We ran DD-r2SCAN on a Zr vacancy (V$_\text{Zr}$) in HfZrO$_{4}$ in Pc, monoclinic (atomically ordered alloy, global-minimum geometry for each charge state q) (remark: not checked against measurements) and found that its V$_{rel}$ (q = -2, E$_{F}$ = VBM) is 5.4 Å3, its V$_{rel}$ (q = -2, E$_{F}$ = CBM) is 1.1 Å3, its strain derivative of the defect formation energy, dE_f/dε, for biaxial tension in the (001) plane, q = -2, E$_{F}$ at the VBM is 30 meV/% and its strain sensitivity of the charged-state formation energy at the VBM, q = -2, uniaxial tensile stress along [100], signed per unit tensile strain is 95 meV/%.
When the reaction O-[C3H9Si]* + MoO2Cl2 → O-MoO2Cl* + [C3H9Si]Cl at a full inhibitor layer of (diethylamino)trimethylsilane (bound by SiMe3(NEt2) + H* → SiC3H9* + C4H11N; 2.8 per nm²), less one molecule per cell, on amorphous SiO2 with 4.1 OH per nm² (1.45 nm² cell) is calculated with r2SCAN+rVV10 (remark: one patch of a glass that a learned potential made; the slab has a lower form), the Bader charge on the reacting O atom in the transition state is -1.52 e, the Bader charge on the reacting Si atom in the transition state is 2.87 e, the Bader charge on the reacting Mo atom in the transition state is 2.60 e and the Bader charge on the reacting Cl atom in the transition state is -0.63 e.
When a Ga atom (neighbours O at 1.79, 1.83 and 1.84 Å; nearest metal Ga at 2.88 Å; 1.75 Å from the defect) at an O vacancy (charge +1; the missing O was bonded to 2 Ga and 1 Zn; nearest metals Ga at 1.7 Å, Ga at 1.7 Å, Zn at 2.2 Å, Zn at 2.7 Å and Zn at 3.6 Å) in a-Ga-Zn-O (cation ratio Ga:Zn = 1:2) is calculated with HSE06 on r2SCAN geometries (remark: not checked against measurements; a learned potential made the glass; this method's Ga and In couplings were 30 to 70% too small in two measured radicals; the isotropic part lacks core polarization; this form is never the stable one in HSE06), the ⁶⁹Ga isotropic HFC constant is 380 MHz, the ⁶⁹Ga hyperfine tensor principal component with the smallest absolute value is 332 MHz, the ⁶⁹Ga hyperfine tensor eigenvalue of second-largest magnitude is 334 MHz and the ⁶⁹Ga hyperfine principal value (largest in magnitude) is 475 MHz.
When an In atom (bonded to 4 O and 1 H; to 4 O without the defect; 1.89 Å from the defect) at an O vacancy holding two H (charge 0; as two H on metals; the missing O was bonded to 1 In, 1 Ga and 1 Zn; nearest metals Zn at 2.6 Å, In at 2.6 Å, Ga at 2.7 Å, Zn at 2.9 Å and Zn at 3.2 Å) in amorphous InGaZnO4 of low density (5.53 g/cm³) is calculated with LAK on r2SCAN geometries (remark: such values missed their lab check, which had only other elements; a learned potential made the glass), the ¹¹⁵In quadrupole coupling C_Q (eQV_zz/h) is -227 MHz.
We ran LAK ΔSCF on r2SCAN geometries on an O atom (neighbours Ga at 1.80 Å (which has 3 O), Zn at 1.91 Å (4 O), Zn at 1.96 Å (4 O); 2.73 Å from the defect) at an O vacancy holding one H (charge -1; as H on metal; the missing O was bonded to 2 In, 1 Ga and 1 Zn; nearest metals Ga at 2.0 Å, In at 2.2 Å, In at 2.2 Å, Zn at 2.3 Å and In at 3.4 Å) in a-InGaZnO (In:Ga:Zn = 5:1:3) (remark: not checked against measurements; a learned potential made the glass; it may ionize in a larger cell; metals trap two of the electrons, and in HSE06 such forms are almost never as stable as charge +1; without the cell's charged background, about 0.2 eV higher per unit of positive charge) and found that its oxygen 1s core-level binding energy minus its mean value in the film without defects is -0.13 eV.
When Cr(CO)$_{6}$ on the hydroxylated ($\bar{1}$11) facet of monoclinic-phase HfO$_{2}$ bearing both terminal (2.3 nm⁻²) and bridging (2.3 nm⁻²) OH (associative (non-dissociative) adsorption at 0.76 nm⁻²) is calculated with r2SCAN+rVV10 (remark: not checked against measurements; a bond of the surface opens), the adsorbate binding energy E$_{b}$ (more negative = stronger binding) is -1.23 eV.
We ran r²SCAN on an ordered alloy formed by replacing 1 out of every 16 Si atoms with Sn in Si in Fd$\bar{3}$m, cubic (F$\bar{4}$3m Si$_{15}$Sn cell, zero net charge, [111] tensile loading, transverse and shear stresses relaxed) (remark: on a k-mesh that may miss the band edges) and found that its calculated energy gap E$_{g}$ at 0% elongation (top of the filled states to bottom of the empty states, vanishing if the solute adds free electrons or holes) is 0.58 eV, its calculated energy gap E$_{g}$ at 1% elongation (top of the filled states to bottom of the empty states, vanishing if the solute adds free electrons or holes) is 0.54 eV, its calculated energy gap E$_{g}$ at 2.5% elongation (top of the filled states to bottom of the empty states, vanishing if the solute adds free electrons or holes) is 0.46 eV, its calculated energy gap E$_{g}$ at 5% elongation (top of the filled states to bottom of the empty states, vanishing if the solute adds free electrons or holes) is 0.32 eV, its calculated energy gap E$_{g}$ at 7.5% elongation (top of the filled states to bottom of the empty states, vanishing if the solute adds free electrons or holes) is 0.18 eV and its calculated energy gap E$_{g}$ at 10% elongation (top of the filled states to bottom of the empty states, vanishing if the solute adds free electrons or holes) is 0.08 eV.
We ran transition-state theory on r2SCAN-D4//PBE0-D3(BJ) with Lindemann falloff on the gas-phase reaction cyclo[CH(SiH3)CHCHCHCH] → cyclo[C(SiH2)CHCHCHCH] + H2 (remark: the same calculation in ωB97M-V missed its lab check on main-group rates) and found that its lg(k/s⁻¹) at 300 °C in 100 Pa of N$_{2}$ is -12.5.
When sulfur substituting for silicon at the (211) twin boundary in C11b WSi$_{2}$ (solute at the Si site with the most free volume, 1 atom per 0.85 nm²) is calculated with r²SCAN (remark: not checked against measurements), the ΔE$_{seg}$ from a substitutional site in bulk WSi$_{2}$ (negative = attractive) is -1.15 eV.
We ran LDA on wurtzite Al0.67Sc0.33N with B on 8.33% of the cation sites ((0001) film at -3% biaxial strain, one quasi-random Al28Sc16B4N48 cell, lowest unconstrained path found for polarization reversal in 48 formula units) (remark: not checked against measurements) and found that its ferroelectric switching barrier is 43.4 meV per formula unit.
We ran r²SCAN on crystalline InGaZnO$_{4}$ (R3m) containing 7.7×10²⁰ cm⁻³ of substitutional Hf on 6.25% of the Ga positions (Ga/Zn layer-ordered crystal, periodic neutral dopants, pristine r2SCAN cell, no SOC) (remark: the same calculation in HSE06 missed its lab check) and found that its increase in the optical gap ΔE$_{g}$,opt (undoped host, rigid bands, equal electron density) is 1.005 eV, its optical mass for the same number of electrons added to the frozen bands of the undoped host is 0.391 m0 and its unscreened intraband plasma energy ħω_p of the dopant-free host with the Fermi level rigidly shifted to the same electron density is 1.64 eV.
When the Al–C complex (Al$_\text{Zr}$–C$_\text{O}$) in m-ZrO$_{2}$ (charge +3, at a 3-fold site of O, C1 symmetry, local vibrational mode: the 2nd highest of 3, mainly a stretch of O-C) is calculated with RPBE at r2SCAN's lattice (remark: its lab check passed, but had no case like this), the vibrational frequency in the harmonic approximation is 1258 cm-1.
When CH$_{3}$OH* → CH$_{2}$OH* + H* on Rh(111) precovered with 3.0 CH$_{2}$CHCH$_{2}$/nm² (1.01 nm² surface supercell) is calculated with harmonic transition-state theory on RPBE//rev-vdW-DF2 (remark: the reactant is unbound in this method, so this means little), the log10 of the forward rate constant in s⁻¹ at 200 °C is 1.3, the log10 of the forward rate constant in s⁻¹ at 300 °C is 3.1 and the log10 of the forward rate constant in s⁻¹ at 400 °C is 4.3.
We ran r2SCAN+rVV10 on 2H-MoS$_{2}$ (space group P63/mmc) with P replacing 1% of the S atoms (3.7×10²⁰ cm⁻³) (bulk layered material, neutral dopants in a periodic supercell, r2SCAN+rVV10 lattice constants of the pristine host) (remark: not checked against measurements) and found that its average linear lattice expansion if the cell were free to relax is -0.095 %, its lattice strain parallel to c on releasing the cell constraint is -0.469 %, its stress-free strain perpendicular to c is 0.092 %, its linear lattice dilation per unit dopant density is -2.57 Å3 and its calculated shift in band-gap energy when only the dopants' lattice strain is included is -0.027 eV.
We ran r2SCAN-D4/SMD//B3LYP-D4 on the breaking of the Si-Ge bond in a cluster model of SiGe, Si(GeH$_{3}$)$_{2}$F-GeH$_{3}$, on reaction with OH⁻ in the aqueous phase (associative attack at 1 molar etchant, with 3 more water molecules included explicitly) (remark: this method missed its lab check; no saddle was found, so a constrained structure stands in for it) and found that its G$_{rel}$(TS2) at 25 °C (Si–Ge bond rupture, isolated reactants = 0) is -5.4 kJ mol⁻¹.
We ran scalar-relativistic r2SCAN on a neutral S atom interacting with a neutral Cd atom in vacuum (lowest state found, positive when the dipole vector (− to +) points toward Cd) and found that its dipole moment with the atoms 1.2 Å apart is 1.71 D, its dipole moment with the atoms 1.3 Å apart is 2.14 D, its dipole moment with the atoms 1.4 Å apart is 2.61 D, its dipole moment with the atoms 1.5 Å apart is 3.11 D, its dipole moment with the atoms 1.6 Å apart is 3.61 D and its dipole moment with the atoms 1.8 Å apart is 4.53 D.
We ran rev-vdW-DF2 on the decomposition of chemisorbed or physisorbed PH$_{3}$ to surface-bound PH$_{2}$ and H on Co/Si-terminated CoSi(100) (remark: the saddle is mainly another motion than the bond's breaking) and found that its d(P–H) at the transition state for the bond being cleaved is 1.61 Å, its abs(ν$_{imag}$) at the TS, rigid slab is 64 cm-1, its Bader charge on the adsorbate in the transition state (net) is -0.08 e and its ZPE correction to E$_{a}$,fwd is -0.07 eV.
We ran r2SCAN+rVV10 on the reaction Zr* + F* + Hhfac(g) → Zr(hfac)* + HF(g) at the added Zr atom (originally bonded to 6 F) on β-phase ZrF$_{4}$(100) with a single added ZrF$_{4}$ unit (surface unit cell of 1.54 nm²) (remark: not checked against measurements) and found that its energy change on ligand uptake is -0.56 eV.
When the gas-phase dissociative electron attachment e⁻ + COBr2 → COBr⁻ (as loosely held pieces) + Br is calculated with CCSD(T)//ωB97X-D3(BJ) (remark: not checked against measurements), the thermochemical threshold at 0 K is -1.24 eV.
When the reaction Ru(tmm)(CO)3 → Ru(tmm)(CO)2* + CO (Ru(tmm)(CO)3 = tricarbonyl(trimethylenemethane)ruthenium) at a full inhibitor layer of acetic acid (bound by AcOH + OH* → C2H3O2* + H2O; 3.4 per nm²), less one molecule per cell, on amorphous WO$_{3}$ with 4.1 OH/nm² (model of the native oxide on W) (1.46 nm² surface unit cell) is calculated with optB88-vdW//r2SCAN+rVV10 (remark: not checked against measurements; one patch of a glass that a learned potential made; the separated products may be too high), the energy of the separated products relative to the separated reactants is 0.72 eV.
When the change from six-coordinate octahedral [Sn(OH)$_{5}$(H$_{2}$O)]⁻ to five-coordinate trigonal bipyramidal [Sn(OH)$_{5}$]⁻ in water (both spin singlets) (reaction balanced with liquid water) is calculated with ωB97M-V/SMD//B3LYP-D4 with 12 explicit outer waters and a learned potential's vibrations (remark: not checked against measurements; unsure by about 10 kJ/mol), the ΔG° at 25 °C is 21.0 kJ mol⁻¹.
We ran r2SCAN + Kubo-Greenwood on PBEsol geometries on Al lattice sites left vacant at random in PtAl in P2$_{1}$3, cubic (c = 6.2/100 per lattice site, or 12% relative to Al sites only, static ions, directional average) (remark: not checked against measurements; may be somewhat high, as the method gives the perfect crystal a resistivity too; the host has few or slow carriers, so it may be off severalfold; spin-orbit coupling, which is left out, would probably lower it) and found that its residual (zero-temperature) resistivity is 78.7 μΩ cm and its specific residual resistivity of the defects ρ$_{0}$/c is 13 μΩ cm per % of sites.
We ran LDA on scandium-doped wurtzite GaN (12.5% of cation sites) (cell relaxed to zero stress, single Ga$_{42}$Sc$_{6}$N$_{48}$ SQS, all units switched together via the layered hexagonal phase) and found that its P$_{sp}$ (half the switching charge along c) is 130.9 μC/cm2.
When the ligand-exchange pathway from SiCl(CH$_{3}$)$_{3}$ + Al(CH$_{3}$)$_{3}$ to Si(CH$_{3}$)$_{4}$ + Al(CH$_{3}$)$_{2}$Cl in the gas phase is calculated with r2SCAN-D4//ωB97X-D3(BJ) (remark: not checked against measurements), the enthalpy of reaction at 298 K is -61.1 kJ mol⁻¹.